{"compound": "Sn2Ni3Sm", "space_group": "P-62m", "method": "PBE", "remark": "4f moments left out", "net magnetic moment μ [μ_B/atom]": 0.0}
{"compound": "Mn7Pb2O9", "space_group": "Immm", "method": "r2SCAN+U", "remark": "the magnetic order is undecided", "net magnetic moment μ [μ_B/atom]": 0.2}